DFT results

## 2H-tungsten diselenide, [1-100], [11-20] shear strain component = +4.5%
rev-vdW-DF2 results
energy relative to the unstrained cell: 9.983 meV/atom
shear stress: 3.409 GPa

## As1 B2 Sb1 (P-4m2), -1.5% [001] uniaxial strain
PBEsol+D3 results
energy relative to the unstrained cell: 2.139 meV/atom
uniaxial stress, positive in tension: -2.894 GPa

## Ge1 Li2 Mo1 N4 (I-4), +2% (001) biaxial strain
PET-OMAD-S (machine-learned potential) results
energy relative to the unstrained cell: 2.787 meV/atom
mean in-plane stress, positive in tension: 1.944 GPa

## CsErS2 (cesium erbium sulfide) (R-3m), +1.2% (0001) biaxial strain
PET-OMat-S (machine-learned potential) results
energy relative to the unstrained cell: 2.270 meV/atom
mean in-plane stress, positive in tension: 1.033 GPa

## SnGe4 (tin germanide) (Imma), -1.2% (100) biaxial strain
PET-OMat-S (machine-learned potential) results
energy relative to the unstrained cell: 2.890 meV/atom
mean in-plane stress, positive in tension: -1.423 GPa

## Cd3 Mg2 S1 Se4 (R3m), +1.5% biaxial strain parallel to (0001), zero out-of-plane strain
vdW-DF2 results
energy relative to the unstrained cell: 3.552 meV/atom
mean in-plane stress, positive in tension: 1.365 GPa

## 1T-hafnium diselenide, +0.5% [0001] uniaxial strain
r2SCAN+D3(BJ) results
energy relative to the unstrained cell: 0.028 meV/atom
uniaxial stress, positive in tension: 0.177 GPa

## MgZn7O8 (magnesium zinc oxide) (P3m1), -3% (0001) biaxial strain
MACE-MPA-0 (machine-learned potential) results
energy relative to the unstrained cell: 15.55 meV/atom
mean in-plane stress, positive in tension: -6.871 GPa

## tantalum tetratelluride (P4/mcc), [110], [001] shear strain component = +1.12%
PET-OMat-S (machine-learned potential) results
energy relative to the unstrained cell: 0.132 meV/atom
shear stress: 0.113 GPa

## CuSn4 intermetallic (Ccce), +2% [010] uniaxial strain
DFT-r2SCAN results
remark: doubtful
energy relative to the unstrained cell: 1.442 meV/atom

## HfZrO4 (Pc), -1% biaxial strain in the (001) plane
DFT-PBEsol results
energy relative to the unstrained cell: 2.856 meV/atom
mean in-plane stress, positive in tension: -4.107 GPa

## As1 Cd1 Ge2 Mg1 P3 (P1), +3% [010] uniaxial strain
DFT-r2SCAN results
energy relative to the unstrained cell: 4.559 meV/atom
uniaxial stress, positive in tension: 2.187 GPa

## AgCd2AlTe4 (silver cadmium aluminum telluride) (I-42m), +3% (001) biaxial strain
TM results
energy relative to the unstrained cell: 5.533 meV/atom
mean in-plane stress, positive in tension: 0.919 GPa

## rhombohedral barium titanate, +0.8% (0001) biaxial strain
PET-OMAD-S (machine-learned potential) results
energy relative to the unstrained cell: 1.509 meV/atom
mean in-plane stress, positive in tension: 2.339 GPa

## PdIn2 intermetallic (I4/mcm), +1.6% biaxial strain parallel to (100), zero out-of-plane strain
MACE-MPA-0 (machine-learned potential) results
energy relative to the unstrained cell: 4.677 meV/atom
mean in-plane stress, positive in tension: 2.131 GPa

## Tl2VF6 (thallium vanadium fluoride) (Fm-3m), +0.8% [111] uniaxial strain
MACE-MPA-0 (machine-learned potential) results
energy relative to the unstrained cell: 0.061 meV/atom
uniaxial stress, positive in tension: 0.116 GPa

## monoclinic aluminum niobate (C2/m), -2% (001) biaxial strain
DFT-PBEsol results
energy relative to the unstrained cell: 11.86 meV/atom
mean in-plane stress, positive in tension: -8.300 GPa

## B2 O6 Pb1 Sn1 (R-3), +3% [0001] uniaxial strain
LAK results
energy relative to the unstrained cell: 2.268 meV/atom
uniaxial stress, positive in tension: 2.231 GPa

## KMgPCl6 (P312), +3.6% biaxial strain in the (10-10) plane, other dimensions held
vdW-DF3-opt1 results
energy relative to the unstrained cell: 9.086 meV/atom
mean in-plane stress, positive in tension: 1.408 GPa

## CsNa2BiBr6 (cesium sodium bismuth bromide) (R3), -2.4% (0001) biaxial strain
DFT-PBEsol results
energy relative to the unstrained cell: 3.014 meV/atom
mean in-plane stress, positive in tension: -0.606 GPa

## Be1 S2 Se2 Zn3 (Cmm2), +1% (001) biaxial strain
DFT-PBEsol results
energy relative to the unstrained cell: 1.180 meV/atom
mean in-plane stress, positive in tension: 0.969 GPa

## TiPdGe (P-62m), +3.6% biaxial strain in the (0001) plane
SevenNet-0 (machine-learned potential) results
energy relative to the unstrained cell: 9.527 meV/atom
mean in-plane stress, positive in tension: 2.389 GPa

## AuIn2 intermetallic (Fm-3m), +1.6% [111] uniaxial strain
DFT-PBEsol results
remark: doubtful
energy relative to the unstrained cell: 0.454 meV/atom

## AlInN2 (aluminum indium nitride) (P-4m2), +3% strain along [100], no Poisson relaxation
SOGGA11 results
energy relative to the unstrained cell: 9.951 meV/atom
uniaxial stress, positive in tension: 8.244 GPa

## wurtzite magnesium selenide (P6_3mc), +3.6% (11-20) biaxial strain
r2SCAN-L results
energy relative to the unstrained cell: 16.64 meV/atom
mean in-plane stress, positive in tension: 2.870 GPa

## Cd3ZnTe4 (cadmium zinc telluride) (Amm2), +1.5% [100] uniaxial strain
r2SCAN+rVV10+SOC results
energy relative to the unstrained cell: 0.962 meV/atom
uniaxial stress, positive in tension: 0.623 GPa

## Ruddlesden-Popper Ba2ZrO4 (I4/mmm), +6.75% shear strain between [110] and [001]
rigid-ion Morse (force field) results
energy relative to the unstrained cell: 7.338 meV/atom
shear stress: 2.089 GPa

## Cd2 Pb1 Se1 Te2 (Cm), -1.5% [010] uniaxial strain
PET-OMAD-S (machine-learned potential) results
energy relative to the unstrained cell: 0.782 meV/atom
uniaxial stress, positive in tension: -0.471 GPa

## dihafnium sulfide (P6_3/mmc), -1.2% [11-20] uniaxial strain
SevenNet-l3i5 (machine-learned potential) results
energy relative to the unstrained cell: 1.068 meV/atom
uniaxial stress, positive in tension: -1.443 GPa

## wurtzite cadmium selenide (P6_3mc), +1% [1-100] uniaxial strain
DFT-PBEsol results
energy relative to the unstrained cell: 0.343 meV/atom
uniaxial stress, positive in tension: 0.436 GPa

## MnGaGe (manganese gallium germanide) (P4/nmm), -1.2% (100) biaxial strain
PET-OMat-S (machine-learned potential) results
energy relative to the unstrained cell: 2.155 meV/atom
mean in-plane stress, positive in tension: -1.992 GPa

## B2 N1 P1 (Pmn2_1), [100], [010] shear strain component = +3.6%
DFT-PBEsol results
energy relative to the unstrained cell: 7.172 meV/atom
shear stress: 7.458 GPa